DFT results

* hexagonal S2SnTa in P6_3/mmc: r²SCAN+rVV10 ωp,a 4.99 eV, Drude plasma frequency for E ∥ b 4.99 eV, intraband plasma frequency for c-axis polarisation 2.51 eV, maximum plasma frequency over all directions 4.99 eV
* orthorhombic AsCuTe in Pnma: r²SCAN+rVV10 ωp,a 1.80 eV, Drude plasma frequency for E ∥ b 1.88 eV, intraband plasma frequency for c-axis polarisation 1.75 eV, maximum plasma frequency over all directions 1.88 eV
* cubic Bi2Pd3S2 in I2_13: r²SCAN+rVV10 ωp,a 3.45 eV, Drude plasma frequency for E ∥ b 3.45 eV, intraband plasma frequency for c-axis polarisation 3.45 eV, maximum plasma frequency over all directions 3.45 eV
* SrCu2Sn2 in C2/m: r²SCAN+rVV10 ωp,a 5.41 eV, Drude plasma frequency for E ∥ b 5.11 eV, intraband plasma frequency for c-axis polarisation 4.34 eV, maximum plasma frequency over all directions 5.42 eV
* trigonal Ba8Nb7O24 in P-3m1: r²SCAN ωp,a 2.46 eV, Drude plasma frequency for E ∥ b 2.46 eV, intraband plasma frequency for c-axis polarisation 0.04 eV
* orthorhombic BaGePd2 in Pmmn: r²SCAN+rVV10 ωp,a 4.56 eV, Drude plasma frequency for E ∥ b 4.71 eV, intraband plasma frequency for c-axis polarisation 0.99 eV, maximum plasma frequency over all directions 4.71 eV
* YPt3Ge in P4mm: r²SCAN+rVV10 ωp,a 4.39 eV, Drude plasma frequency for E ∥ b 4.39 eV, intraband plasma frequency for c-axis polarisation 5.59 eV, maximum plasma frequency over all directions 5.59 eV
* monoclinic Bi2Ni3S2 in C2/m: r²SCAN+rVV10 ωp,a 4.12 eV, Drude plasma frequency for E ∥ b 3.91 eV, intraband plasma frequency for c-axis polarisation 3.95 eV, maximum plasma frequency over all directions 4.18 eV
* hexagonal GeMg2Rh in P6_3/mmc: r²SCAN+rVV10 ωp,a 6.23 eV, Drude plasma frequency for E ∥ b 6.23 eV, intraband plasma frequency for c-axis polarisation 1.52 eV, maximum plasma frequency over all directions 6.23 eV
* trigonal BaBi3K2O9 in P-3m1: r²SCAN+rVV10 ωp,a 3.56 eV, Drude plasma frequency for E ∥ b 3.56 eV, intraband plasma frequency for c-axis polarisation 3.08 eV, maximum plasma frequency over all directions 3.56 eV